DFT results

## SmSI(0001) on top of Te2O5(100)
r²SCAN+rVV10 with HSE06 band edges results
remark: 4f levels left out
valence offset (film less substrate): 1.79 eV
conduction offset (film less substrate): 1.63 eV

## Ge2Th3 (space group P4/mbm, No. 127)
DFT-r2SCAN results
density: 10.48 g/cm³
energy above competing phases: -2 meV/atom
cohesive energy: 5.86 eV/atom
states at Fermi level: 0.82 per eV per atom
observed: density 10.48 g/cm³ (tetragonal)